HfPtPd2 (space group #139) | MACE-MPA-0 (machine-learned potential) | lowest q = 0 optical phonon frequency ν_opt (minus sign if imaginary) 97.55 1/cm
Ba2BiSbO5 (space group #4) | MACE-MPA-0+D3(BJ) (machine-learned potential) | shear sound speed (polycrystalline) 1.925 km/s | Debye temperature Θ_D from the average sound velocity 242.5 K
LiLa2AuO2Se2 (space group #115), biaxially strained by +2.4% in the (001) plane | r2SCAN meta-GGA (remark: without LO-TO splitting) | highest Γ-point phonon frequency 422 1/cm
Ti4CuInC2 (space group P-6m2) | HSE06 hybrid DFT | atomic volume 14.0 Å^3/atom
zinc sulfide (space group #156), +5.4% shear deformation between [0001] and [1-100] | GW (G0W0 from r2SCAN) | calculated bandgap energy 3.54 eV; vs observed: unstrained ZnS (sphalerite, F-43m): band gap = 3.6 eV
Nb2MoAl (space group #131) | HSEsol | atomic volume 16.1 Å^3/atom
IrAl5 (space group #47), biaxially strained by +2.4% in the (010) plane | DFT (PBEsol) | atomic volume 15.3 Å^3/atom
P2SSe2 (space group #166), cell parameters taken from As2SSe2 | optB86b-vdW | density of states within about 0.2 eV of the Fermi energy 0.091 states/eV per atom
FeMn3Al2 (space group P4/mmm) | DFT (PBEsol) (remark: doubtful: two programs disagree under PBEsol) | net spin moment 0.86 μB/atom
CsRb3Se2 (space group #115) | r2SCAN meta-GGA | calculated smallest direct gap 2.167 eV
TiVMo2N2 (space group #44) | DFT (PBEsol) (remark: without LO-TO splitting) | highest Γ-point phonon frequency 668 1/cm
GeHf2SiSb2 (space group #115), cell parameters taken from GeNb2SiSb2 | DFT (PBEsol) | out-of-plane (c-axis) ρλ product 46.61 10⁻¹⁶ Ω m²
RbHS (space group P21/m), +1.5% biaxial strain in the (010) plane, other dimensions held | RS-DDH | calculated smallest direct gap 5.788 eV
Ge2STe (space group #160), under an applied pressure of 2 GPa | r2SCAN+rVV10 | lowest q = 0 optical phonon frequency ν_opt (minus sign if imaginary) 66.35 1/cm
barium peroxide (space group #63) | HSE06 hybrid DFT (remark: doubtful: it relaxed to a cell whose proportions differ from the given one's by over 8%) | calculated smallest direct gap 4.351 eV
delafossite copper gallium oxide (space group #166), under uniaxial strain of -0.8% in the [0001] direction | r2SCAN meta-GGA | strain-induced change in total energy 0.991 meV/atom | uniaxial stress (tension positive) -3.644 GPa
HfNb2N (space group P4/nmm) | r2SCAN meta-GGA | atomic volume 15.1 Å^3/atom
Ca2TaO3 (space group C2/m) | DFT (PBEsol) (remark: doubtful: a missing or small moment may come from starting with too little spin, or none) | density of states within about 0.4 eV of the Fermi energy 0.258 states/eV per atom
half-Heusler sodium zinc antimonide (space group #216) | mTASK | calculated bandgap energy 1.03 eV
TiCuPtAl (space group F-43m) | r2SCAN meta-GGA | density of states within about 0.2 eV of the Fermi energy 0.373 states/eV per atom | Fermi velocity averaged over the Fermi surface 2.710 10⁵ m/s
CsCO3 (space group #167) | DFT-LDA | atomic volume 21.5 Å^3/atom
gallium niobate (space group #12) | DFT-LDA (remark: doubtful: it includes the strain energy of another functional's geometry) | formation enthalpy -2.72 eV per atom
InSe (space group Pnnm) | GW (G0W0 from r2SCAN) | calculated smallest direct gap 2.089 eV; vs observed: InSe (hexagonal layered): smallest direct gap = 1.4 eV
Nb2CoAl8 (space group P4/mmm) | MACE-MPA-0 (machine-learned potential) | lowest q = 0 optical phonon frequency ν_opt (minus sign if imaginary) 104.5 1/cm